First-principles data

Within rev-vdW-DF2, a bilayer of α-In2Se3-type In2S3 (fourfold side up) on α-In2Se3-type In2S3 (fourfold side down) midway between AbBcA BaCcB and AbBcA CbAaC stacking (at -4% biaxial strain, sites lettered from the bottom, anions in capitals) (remark: not checked against measurements; a layer's own planes slip at some shifts, so it may keep its form only by symmetry) is found to have an energy relative to AbBcA BaCcB stacking of 16.77 meV per unit cell and an interlayer spacing between the facing atomic planes of 3.086 Å.